LAK on r²SCAN geometries gives an O atom (bonded to 2 Ga and 1 Zn; 3.29 Å from the defect) at an O vacancy (charge 0; the missing O was bonded to 1 In and 3 Zn; nearest metals In at 1.4 Å, Zn at 1.7 Å, Zn at 2.1 Å, Zn at 2.4 Å and Ga at 3.7 Å) in amorphous InGaZnO4 (cooled at 270 K/ps) (remark: such values missed their lab check; a learned potential made the glass) a C_Q (e²qQ/h) of ¹⁷O of 4.83 MHz.